First-principles data

r2SCAN+rVV10 predicts that CsBiCuCl6 (space group C2) has a sizes of spin moments (with spin-orbit coupling, Cu) of 0.59 μB and a net spin moment (with spin-orbit coupling) of 1.00 μB per formula unit.